Calculations on the PtSSe/SnS<sub>2</sub> heterobilayer (PtSSe on top, S-Pt-Se from the bottom) with the top layer slid 5/12 of the long cell diagonal from AbC CbA stacking (sites lettered from the bottom, anions in capitals, strained to a common lattice, AbC AcB is at 1/3) with r²SCAN+rVV10 (remark: not checked against measurements) yield an energy relative to AbC AcB stacking of 9.50 meV per unit cell, an interlayer spacing between the facing atomic planes of 3.068 Å and an electrostatic potential step (vacuum above minus below) of 670.4 mV.

With rev-vdW-DF2, we obtain for an antiparallel bilayer of CdI2-type ZnBr2 on SnS2 in AbC CbA stacking (sites lettered from the bottom, anions in capitals, strained to a common lattice) (remark: not checked against measurements; sensitive to the choice of valence shells) an energy relative to AbC AcB stacking of 63.75 meV per unit cell and an interlayer spacing between the facing atomic planes of 3.754 Å.